Calculated properties

compound	symmetry	system	functional	surface energy γ [J/m2]
(101)-oriented CdBaSb2 surface	I4/mmm	top layer half a layer of Sb, then Sb and Cd	r2SCAN+rVV10	0.67